Computed values

rigid-ion Morse (force field) gives TiSn2GeO8 [P-1] a mixing enthalpy with respect to C2/m Sn3GeO8 and C2/m Ti3GeO8 of 0.025 meV/atom.